Calculated properties

1. NbSe2 (niobium diselenide) (space group P63/mmc), 2D sheet, 2L: RPBE density of states within about 0.2 eV of the Fermi level 0.875 states/eV per atom
2. Al2PAs (space group P3m1), +1.2% biaxial strain in the (0001) plane: DFT-PBE lattice constant a 4.011 Å, lattice constant c 6.486 Å